We ran DFT (LDA) on SnSc4Te7 in P-3m1 and found that its volume is 28.4 Å³/atom.